DFT results

Formula & System & Theory & Si-Sb distance (bond to the leaving group) [Å] & Magnitude of the imaginary frequency [cm-1] & Si-O distance (forming bond) [Å] & Angle between the forming bond and the bond to the leaving group [degrees] \\
\hline
transition state in the aqueous oxidation of the Si-Sb bond of SiH2(OH)-SbH2 (a cluster model of antimony-doped silicon) by peracetic acid with HF & 3 further explicit waters, etchant at 1 mol/L, its parts already together, one-step oxidation; at this point: Si-O forms, Sb-O forms, Si-Sb breaks, O-O breaks and 5 H transfers & B3LYP-D4/C-PCM & 2.622 & 489 & 2.104 & 82 \\